crystal  space group  functional  remark  energy of mixing ΔE_mix (reference states: Ga6N2P3As and Al6N2P3As, both in space group Cm) [meV per atom]
Ga3Al3N2P3As  Cm  r2SCAN0  doubtful: it includes the strain energy of another functional's geometry  7.685